First-principles data

Q: What does B2GP-PLYP-D3(BJ)//ωB97X-D3(BJ) give for the gas-phase dissociative ionization e⁻ + GeF4(PMe3) → GeF3(PMe3)⁺ (as loosely held pieces) + F + 2 e⁻ (remark: not checked against measurements)?
A: The thermochemical threshold at 0 K is 10.47 eV.

Q: What does B2GP-PLYP-D3(BJ)//ωB97X-D3(BJ) give for the reaction LaBr2(NH2)(g) + e⁻ → LaBr(NH2)(g) + Br⁻(g) (remark: not checked against measurements)?
A: The thermochemical threshold at 0 K is 1.51 eV.

Task: estimate the CCSD(T)//ωB97X-D3(BJ) result for the gas-phase dissociative ionization e⁻ + Li(allyl) → Li + allyl⁺ + 2 e⁻ (remark: not checked against measurements).
Answer: thermochemical threshold at 0 K 10.25 eV

Q: What does B2GP-PLYP-D3(BJ)//ωB97X-D3(BJ) give for the gas-phase dissociative electron attachment e⁻ + GeCl2(NEtMe) → GeCl(NEtMe) + Cl⁻ (remark: not checked against measurements)?
A: The thermochemical threshold at 0 K is -1.56 eV.

Q: What does B2GP-PLYP-D3(BJ)//ωB97X-D3(BJ) give for the gas-phase DEA reaction MoH2Cl4 + e⁻ → MoHCl4⁻ + H (remark: not checked against measurements; the neutral has a lower form)?
A: The thermochemical threshold at 0 K is -1.86 eV.

Task: estimate the B2GP-PLYP-D3(BJ)//ωB97X-D3(BJ) result for the reaction MoOCl(g) + e⁻ → MoO⁺(g) + Cl(g) + 2e⁻ (remark: not checked against measurements; a ground state's spin is unsure).
Answer: thermochemical threshold at 0 K 12.18 eV

Q: What does B2GP-PLYP-D3(BJ)//ωB97X-D3(BJ) give for dissociative electron attachment to gas-phase Co(CO)(NO)(PH3) forming NO⁻ and Co(CO)(PH3) (remark: not checked against measurements; the double hybrid and the other functionals disagree; spin-contaminated)?
A: The thermochemical threshold at 0 K is 0.71 eV.

Task: estimate the CCSD(T)//ωB97X-D3(BJ) result for the gas-phase dissociative ionization e⁻ + SiHClBrI → SiHBrI⁺ + Cl + 2 e⁻ (remark: not checked against measurements).
Answer: thermochemical threshold at 0 K 11.99 eV

Task: estimate the r²SCAN-D4//ωB97X-D3(BJ) result for the Cl⁻ + GeCl2(NiPr2)⁺ ion-pair channel of gas-phase GeCl3(NiPr2) under electron impact (remark: not checked against measurements).
Answer: thermochemical threshold at 0 K 7.22 eV

Q: What does PBE0-D3(BJ)//ωB97X-D3(BJ) give for the gas-phase dissociative ionization e⁻ + SiEt → Si + C2H5⁺ + 2 e⁻ (remark: not checked against measurements)?
A: The thermochemical threshold at 0 K is 10.93 eV.

Q: What does r²SCAN-D4//ωB97X-D3(BJ) give for the reaction TaO2Cl(g) + e⁻ → TaO2(g) + Cl⁻(g) (remark: not checked against measurements)?
A: The thermochemical threshold at 0 K is 1.01 eV.

Q: What does ωB97M-V//ωB97X-D3(BJ) give for the gas-phase dissociative electron attachment e⁻ + MoCl4(NCMe) → MoCl4⁻ + MeCN (NCMe: acetonitrile) (remark: not checked against measurements)?
A: The thermochemical threshold at 0 K is -2.11 eV.

Task: estimate the PBE0-D3(BJ)//ωB97X-D3(BJ) result for the reaction TiO(OH)2(g) + e⁻ → TiO(OH)⁺(g) + OH⁻(g) + e⁻ (remark: not checked against measurements).
Answer: thermochemical threshold at 0 K 10.71 eV

Q: What does ωB97M-V//ωB97X-D3(BJ) give for the gas-phase ion-pair formation e⁻ + MePO3H2 → CH2P(O)(OH)2⁺ (rearranged) + H⁻ + e⁻ (parent molecule: methylphosphonic acid) (remark: not checked against measurements)?
A: The thermochemical threshold at 0 K is 11.79 eV.

Task: estimate the r²SCAN-D4//ωB97X-D3(BJ) result for the gas-phase ion-pair formation e⁻ + aniline → Ph⁺ + NH2⁻ + e⁻ (remark: not checked against measurements).
Answer: thermochemical threshold at 0 K 11.88 eV

Q: What does B2GP-PLYP-D3(BJ)//ωB97X-D3(BJ) give for the gas-phase dissociative electron attachment e⁻ + SiF3(NEt2) → SiF3 + NEt2⁻ (remark: not checked against measurements)?
A: The thermochemical threshold at 0 K is 3.83 eV.

Task: estimate the ωB97M-V//ωB97X-D3(BJ) result for the reaction AlFBr(g) + e⁻ → AlF⁺(g) + Br(g) + 2e⁻ (remark: not checked against measurements).
Answer: thermochemical threshold at 0 K 11.74 eV

Task: estimate the ωB97M-V//ωB97X-D3(BJ) result for the gas-phase dissociative ionization e⁻ + W(OMe)2 → W(OMe) + OCH3⁺ (rearranged) + 2 e⁻ (remark: not checked against measurements; a ground state's spin is unsure).
Answer: thermochemical threshold at 0 K 12.34 eV

Task: estimate the r²SCAN-D4//ωB97X-D3(BJ) result for the gas-phase ion-pair formation e⁻ + RuMeCl3 → RuCl3⁻ + CH3⁺ + e⁻ (remark: not checked against measurements; a ground state's spin is unsure).
Answer: thermochemical threshold at 0 K 8.70 eV

Q: What does B2GP-PLYP-D3(BJ)//ωB97X-D3(BJ) give for dissociative ionization of gaseous GaH2F into GaH2 + F⁺ + 2 e⁻ by electron impact (remark: not checked against measurements)?
A: The thermochemical threshold at 0 K is 23.07 eV.

Q: What does B2GP-PLYP-D3(BJ)//ωB97X-D3(BJ) give for the gas-phase dissociative ionization e⁻ + Ag(CNMe) → Ag⁺ + CNMe + 2 e⁻ (CNMe: methyl isocyanide) (remark: not checked against measurements)?
A: The thermochemical threshold at 0 K is 7.85 eV.

Q: What does r²SCAN-D4//ωB97X-D3(BJ) give for the reaction MoF2Cl2(g) + e⁻ → MoFCl2⁺(g) + F(g) + 2e⁻ (remark: not checked against measurements)?
A: The thermochemical threshold at 0 K is 13.71 eV.

Q: What does ωB97M-V//ωB97X-D3(BJ) give for the gas-phase ion-pair formation e⁻ + Ir(acac)(CO)2 → Ir(CO)2⁺ + acac⁻ + e⁻ (acac: acetylacetonato) (remark: not checked against measurements; a ground state's spin is unsure)?
A: The thermochemical threshold at 0 K is 10.13 eV.

Q: What does PBE0-D3(BJ)//ωB97X-D3(BJ) give for the gas-phase dissociative electron attachment e⁻ + Zr(MeCp)Me → ZrMe + MeCp⁻ (remark: not checked against measurements; a ground state's spin is unsure)?
A: The thermochemical threshold at 0 K is 3.01 eV.